a Ga dangling bond (backed by three N) near the interface of SiO2 on the polar faces of Al0.25Ga0.75N, 0.6 Å into the Al0.25Ga0.75N from interface 1, the metal face, (0001), of Al0.25Ga0.75N against SiO2, total charge 0, reaction: among the atoms of Ga• + H2O, a step that breaks Ga-O and O-H and forms Al-O, Ga-H, Ga-O and Ga-O
functional: HISS + transition-state theory with a kT/h prefactor
remark: one path at one site in one model; a more direct path may be much lower; an end point may not be fully relaxed; may include a change elsewhere in the stack; more than one step, with one saddle converged; the reactants have a lower arrangement; no saddle lies above both ends; not checked against measurements
log10(k_forward [s⁻¹]), ZPE included, at 125 °C: -9.3
log10(k_forward [s⁻¹]), ZPE included, at 400 °C: 0.0

an O vacancy near the interface of SiO2 on the polar faces of 4H-SiC (model 3), 5.6 Å into the amorphous SiO2 from interface 1, the Si face, (0001), of 4H-SiC against SiO2, total charge 0, reaction: Si-Si + H2 → Si-H + H-Si
functional: r2SCAN+rVV10 + transition-state theory with a kT/h prefactor
remark: one path at one site in one model; may include a change elsewhere in the stack; not checked against measurements
log10(k_forward [s⁻¹]), ZPE included, at 125 °C: -12.6
log10(k_forward [s⁻¹]), ZPE included, at 400 °C: -2.0
base-10 logarithm of the reverse rate constant (s⁻¹) including zero-point energy at 125 °C: -27.8
base-10 logarithm of the reverse rate constant (s⁻¹) including zero-point energy at 400 °C: -10.9

Si dangling bond backed by two O and one Si near the SiO2/Si(110) interface, 1.4 Å into the amorphous SiO2 from interface 1, total charge 0, reaction: Si-F + H2O → Si-OH + HF
functional: RPBE + transition-state theory with a kT/h prefactor
remark: one path at one site in one model; a route with other bond changes is lower; not checked against measurements
log10(k_forward [s⁻¹]), ZPE included, at 125 °C: -8.0
log10(k_forward [s⁻¹]), ZPE included, at 400 °C: 0.8

O3≡Ge• dangling bond near the GeO2/Ge(110) interface, 2.0 Å into the amorphous GeO2 from interface 2, total charge 0, reaction: Ge• + H2 → Ge-H + H
functional: LC-ωPBE + transition-state theory with a kT/h prefactor
remark: one path at one site in one model; not checked against measurements
log10(k_forward [s⁻¹]), ZPE included, at 125 °C: 0.9
log10(k_forward [s⁻¹]), ZPE included, at 400 °C: 6.0

non-defective Si-O bond near the interface of a HfO2/SiO2 bilayer on Si(110), 1.0 Å into the amorphous SiO2 from interface 1, the upper (110) face of Si against SiO2, total charge 0, reaction: among the atoms of Si-O + HF, a step that breaks O-H and F-H and forms O-H, Si-F, O-Hf and Si-F
functional: RPBE + transition-state theory with a kT/h prefactor
remark: one path at one site in one model; a more direct path may be much lower; not checked against measurements
log10(k_forward [s⁻¹]), ZPE included, at 125 °C: 2.6
log10(k_forward [s⁻¹]), ZPE included, at 400 °C: 7.0
base-10 logarithm of the reverse rate constant (s⁻¹) including zero-point energy at 125 °C: 9.3
base-10 logarithm of the reverse rate constant (s⁻¹) including zero-point energy at 400 °C: 11.0

SiO2 on Si0.75Ge0.25(001) coherently strained to Si, Si dangling bond (backed by two Si and one Ge, a model of the Pb1 centre) near the interface, 1.0 Å into the Si0.75Ge0.25 from interface 1, total charge 0, reaction: Si-H → bare Si + H on a nearby anion
functional: HISS + transition-state theory with a kT/h prefactor
remark: one path at one site in one model; the same calculation in HSE06 missed its lab check
log10(k_forward [s⁻¹]), ZPE included, at 125 °C: -24.7
log10(k_forward [s⁻¹]), ZPE included, at 400 °C: -9.1
base-10 logarithm of the reverse rate constant (s⁻¹) including zero-point energy at 125 °C: 10.1
base-10 logarithm of the reverse rate constant (s⁻¹) including zero-point energy at 400 °C: 11.5